spinel Mg2VO4, Fe-on-vanadium substitution, 1 in 4 | HSE (remark: doubtful: it includes the strain energy of another functional's geometry) | substitution energy: 2.79 eV